HSE06 run on amorphous N₀.₅₇₁₄Si₀.₄₂₈₆, Ru_Si defect (remark: this method failed its lab check in oxides; a learned potential made the glass) finished: std. dev. of the +1/0 charge transition level (above VBM, over sites) = 0.31 eV, std. dev. of the 0/-1 charge transition level (above VBM, over sites) = 0.34 eV, std. dev. of the -1/-2 charge transition level (above VBM, over sites) = 0.47 eV
HSE06 run on amorphous Ti₀.₃₃₃₃O₀.₆₆₆₇, Cr_Ti defect (remark: this method failed its lab check; a learned potential made the glass) finished: std. dev. of the +2/0 charge transition level (above VBM, over sites) = 0.14 eV, std. dev. of the +2/-1 charge transition level (above VBM, over sites) = 0.08 eV